Computed values

1. Cr1 V5 (P63/mmc), (10-10) facet, 4.3 Å film: HSE06 density of states within about 0.2 eV of the Fermi level 0.876 states/eV per atom
2. Bi1 Mg8 (I4/mmm), (100) facet, 4.9 Å film: HSE06 (remark: doubtful: it includes the strain energy of another functional's geometry) surface energy 0.76 J/m2
3. Mo1 Ni1 P1 (Pnma), (001) facet, 10.4 Å film: PBEsol+DMFT calculated band gap 0.00 eV; vs lab value: bulk Mo1 Ni1 P1 (Fe2P type, P-62m): band gap = 0 eV (a metal, no gap)
4. Mo2 Nb1 W3 (Imma), (110) facet, 6.1 Å film: HSE06 density of states within about 0.2 eV of the Fermi level 0.646 states/eV per atom
5. I1 N1 Th1, Br replacing I in a sheet, 12.5% Br: TASK ionization energy 6.23 eV
6. Nb1 S3 Se2 Sn2 Te1 (Cm): rVV10 formation energy -0.50 eV/atom
7. Ag1 Ca2 Co1 Cu1 O2 S2 (I-4m2): LDA (remark: doubtful) largest spin moment on one atom 1.524 μB
8. Au1 Ba1 La1 Te3 (P21/m): HSE06 calculated widest gap near the Fermi level 0.961 eV, calculated gap between filled and empty levels 0.961 eV